Within BEEF-vdW, Nb10 Pb1 Sn1 [C2/m] is found to have an average DOS within approximately ±0.4 eV of the Fermi level of 0.867 states/eV per atom.
Au3 F2 S1 [Immm] was studied in r2SCAN-L, where its average DOS within approximately ±0.4 eV of the Fermi level equals 0.235 states/eV per atom.
Co1 Ge3 Pt2 Ti3 [R32] was studied in DFT-r2SCAN, where its average DOS within approximately ±0.4 eV of the Fermi level equals 0.586 states/eV per atom and its highest Γ-point phonon frequency of the simulation cell equals 283.1 cm⁻¹.
Within DFT-r2SCAN, C1 Nb1 V1 [I-42d] is found to have an average DOS within approximately ±0.4 eV of the Fermi level of 0.641 states/eV per atom.
2H-Au was studied in DFT-r2SCAN, where its average DOS within approximately ±0.4 eV of the Fermi level equals 0.278 states/eV per atom, its direction-averaged Drude plasma frequency equals 9.089 eV, its in-plane Drude plasma frequency equals 9.136 eV, its c-axis Drude plasma frequency equals 8.995 eV, its ρ_0λ averaged over transport directions equals 8.460 10⁻¹⁶ Ω m² and its ρ_0λ within the basal plane equals 8.241 10⁻¹⁶ Ω m². When Au (Fm-3m) is measured, the plasma energy is 8.6 eV (Drude fit to optical data) and the plasma energy is 8.9 eV (Drude fit with constant interband permittivity).
Within DFT-HSE06, AlB2-type LuB2 is found to have an average DOS within approximately ±0.4 eV of the Fermi level of 0.218 states/eV per atom.
Ag1 C4 N4 Pt1 [Cmcm] (with the lattice vectors of NiAgC4N4) was studied in r2SCAN+rVV10, where its average DOS within approximately ±0.4 eV of the Fermi level equals 0.272 states/eV per atom.
Al6 Mn1 Re1 Rh4 [I4/mmm] was studied in vdW-DF-cx, where its average DOS within approximately ±0.4 eV of the Fermi level equals 0.399 states/eV per atom, its spin polarization around the Fermi energy equals -29.25 % and its highest spin magnetic moment among all atomic sites equals 2.769 Bohr magnetons.
Ga4 Hf4 Mo3 V1 [I-42m] was studied in DFT-r2SCAN, where its average DOS within approximately ±0.4 eV of the Fermi level equals 0.542 states/eV per atom and its excess enthalpy over a mechanical mixture of P4/nmm HfVGa and P4/nmm HfMoGa equals -17.08 meV atom⁻¹.
Within DFT-PBEsol, B1 Pt2 [P4/mmm] is found to have an average DOS within approximately ±0.4 eV of the Fermi level of 0.284 states/eV per atom, a Hill shear modulus of 87.16 GPa, an aggregate Young's modulus Y (VRH) of 237.0 GPa, a highest Γ-point phonon frequency of the simulation cell of 299.4 cm⁻¹ and a Poisson's ratio ν_H in the Hill approximation of 0.360.
Ga2PN [P4/mmm] was studied in optB88-vdW, where its average DOS within approximately ±0.4 eV of the Fermi level equals 0.430 states/eV per atom.
Within DFT-PBEsol, Ni2 Si2 Ta1 [Fmmm] is found to have an average DOS within approximately ±0.4 eV of the Fermi level of 0.513 states/eV per atom and a highest Γ-point phonon frequency of the simulation cell of 560.1 cm⁻¹.